With DFT (PBEsol), we obtain for Fe-site Ru in tetragonal FeRhNi6 (#123) (1 in 4) a substitution energy of 0.89 eV.

With DFT (PBEsol), we obtain for La-site Ba (next to 2 As, 1 Sb and 3 Te) in triclinic La6Sb2AsTe3 (#2) (1 in 18) a substitution energy of 0.24 eV.

Calculations on Ti-site Bi in triclinic Ca4TiN4 (#2) (1 in 4) with DFT-LDA (remark: doubtful: it includes the strain energy of another functional's geometry) yield a substitution energy of 6.47 eV.

Calculations on Au substituting for Ag in AgAlO2 (P63/mmc) (1 in 8) with DFT (PBEsol) yield a substitution energy of 0.16 eV.

With SevenNet-l3i5 (machine-learned potential), we obtain for O-site N in tetragonal LaNbPO (#129) (1 in 8) a substitution energy of 3.28 eV.

Calculations on Hf substituting for Ca in CaTiNbIr2 (I-4m2) (1 in 5) with HSE06 hybrid DFT yield a substitution energy of 0.39 eV.

With r²SCAN-L, we obtain for P-site S in trigonal Y2Pd6P3 (#157) (1 in 9) a substitution energy of 0.36 eV.

With HSE06 hybrid DFT, we obtain for P substituting for C in La2Ru2CGe2 (C2/m) (1 in 4) a substitution energy of -1.39 eV.

Calculations on Au-site Pb in L12-ordered Au3Cu (1 in 24) with HSE06 hybrid DFT yield a substitution energy of 0.64 eV.

Calculations on Ga-site Al in rhombohedral Ba2PtPdGa6 (#166) (1 in 18) with r2SCAN meta-GGA yield a substitution energy of -0.07 eV.

With DFT-LDA, we obtain for Ga substituting for Sn in SnSSe (P63mc) (1 in 8) (remark: doubtful: it includes the strain energy of another functional's geometry) a substitution energy of 0.57 eV.

With HSE06 hybrid DFT, we obtain for Ni-site Ag in orthorhombic PtNi2Cu5 (#55) (1 in 8) a substitution energy of 0.07 eV.